compound  space group  system  functional  result
BaTiIrO6  P312  at 600 K  r2SCAN  lattice thermal conductivity (a) 2.1 W/(m K); lattice thermal conductivity (b) 2.1 W/(m K); lattice thermal conductivity (c) 1.2 W/(m K)
BaCu3O4 (barium copper oxide)  #65  calculated at 300 K  r2SCAN  lattice thermal conductivity (a) 7.4 W/(m K); lattice thermal conductivity (b) 6.5 W/(m K); lattice thermal conductivity (c) 2.8 W/(m K)
AgZnInTe3 (silver zinc indium telluride)  #8  calculated at 300 K  r²SCAN+rVV10  lattice thermal conductivity 2.3 W/(m K); isotopically pure lattice thermal conductivity 2.3 W/(m K); lattice thermal conductivity in 100 nm grains 1.4 W/(m K); lattice thermal diffusivity 1.8 mm²/s; isochoric heat capacity 1.27 MJ/(m³ K); heat capacity weighted anharmonic linewidth percent of frequency 2.9
AlSiP  #160  calculated at 600 K  r2SCAN  lattice thermal conductivity (a) 38 W/(m K); lattice thermal conductivity (b) 38 W/(m K); lattice thermal conductivity (c) 29 W/(m K)
FeSbO2F2  #15  calculated at 600 K  r²SCAN+U  lattice thermal conductivity 3.2 W/(m K); isotopically pure lattice thermal conductivity 3.2 W/(m K); lattice thermal conductivity in 100 nm grains 2.6 W/(m K); lattice thermal diffusivity 1.1 mm²/s; isochoric heat capacity 2.95 MJ/(m³ K); heat capacity weighted anharmonic linewidth percent of frequency 4.8
AgMg2WO6  P1  at 300 K  r2SCAN  lattice thermal conductivity 3.7 W/(m K); isotopically pure lattice thermal conductivity 3.7 W/(m K); lattice thermal conductivity in 100 nm grains 2.7 W/(m K); lattice thermal diffusivity 1.3 mm²/s; isochoric heat capacity 2.81 MJ/(m³ K); heat capacity weighted anharmonic linewidth percent of frequency 3.2
YSiF7  P21  at 600 K  r2SCAN  lattice thermal conductivity (a) 1.4 W/(m K); lattice thermal conductivity (b) 1.8 W/(m K); lattice thermal conductivity (c) 1.2 W/(m K)
CuTi2O2(PO4)2  #14  calculated at 600 K  r2SCAN  lattice thermal conductivity 2.3 W/(m K); isotopically pure lattice thermal conductivity 2.3 W/(m K); lattice thermal conductivity in 100 nm grains 2.1 W/(m K); lattice thermal diffusivity 0.75 mm²/s; isochoric heat capacity 3.08 MJ/(m³ K); heat capacity weighted anharmonic linewidth percent of frequency 4.9
Mn2WSe4 (manganese tungsten selenide)  #1  calculated at 300 K  r2SCAN  lattice thermal conductivity 2.9 W/(m K); isotopically pure lattice thermal conductivity 2.9 W/(m K); lattice thermal conductivity in 100 nm grains 1.7 W/(m K); lattice thermal diffusivity 1.6 mm²/s; isochoric heat capacity 1.78 MJ/(m³ K); heat capacity weighted anharmonic linewidth percent of frequency 1.6
BaAs2P  #12  calculated at 300 K  r²SCAN+rVV10  lattice thermal conductivity (a) 2.3 W/(m K); lattice thermal conductivity (b) 2.2 W/(m K); lattice thermal conductivity (c) 2.7 W/(m K)
CsBe2(BO3)F2  #155  calculated at 300 K  r2SCAN  lattice thermal conductivity 3.3 W/(m K); isotopically pure lattice thermal conductivity 3.3 W/(m K); lattice thermal conductivity in 100 nm grains 3.0 W/(m K); lattice thermal diffusivity 1.7 mm²/s; isochoric heat capacity 1.91 MJ/(m³ K); heat capacity weighted anharmonic linewidth percent of frequency 3.8
Ca2MgS3 (calcium magnesium sulfide)  #164  calculated at 300 K  r2SCAN  lattice thermal conductivity 8.9 W/(m K); isotopically pure lattice thermal conductivity 9.1 W/(m K); lattice thermal conductivity in 100 nm grains 6.8 W/(m K); lattice thermal diffusivity 4.9 mm²/s; isochoric heat capacity 1.79 MJ/(m³ K); heat capacity weighted anharmonic linewidth percent of frequency 1.3
Sr2MnN3 (strontium manganese nitride)  #64  calculated at 600 K  r2SCAN  lattice thermal conductivity 2.0 W/(m K); isotopically pure lattice thermal conductivity 2.0 W/(m K); lattice thermal conductivity in 100 nm grains 1.7 W/(m K); lattice thermal diffusivity 0.80 mm²/s; isochoric heat capacity 2.50 MJ/(m³ K); heat capacity weighted anharmonic linewidth percent of frequency 5.0
Sc2TiO5 (scandium titanium oxide)  #36  calculated at 600 K  r2SCAN  lattice thermal conductivity 4.5 W/(m K); isotopically pure lattice thermal conductivity 4.5 W/(m K); lattice thermal conductivity in 100 nm grains 3.6 W/(m K); lattice thermal diffusivity 1.5 mm²/s; isochoric heat capacity 3.05 MJ/(m³ K); heat capacity weighted anharmonic linewidth percent of frequency 5.6
InSbS4  #74  calculated at 600 K  r2SCAN  lattice thermal conductivity (a) 2.8 W/(m K); lattice thermal conductivity (b) 2.3 W/(m K); lattice thermal conductivity (c) 2.1 W/(m K)
La2OSe2  #14  calculated at 600 K  r2SCAN  lattice thermal conductivity 1.3 W/(m K); isotopically pure lattice thermal conductivity 1.3 W/(m K); lattice thermal conductivity in 100 nm grains 1.1 W/(m K); lattice thermal diffusivity 0.78 mm²/s; isochoric heat capacity 1.64 MJ/(m³ K); heat capacity weighted anharmonic linewidth percent of frequency 4.7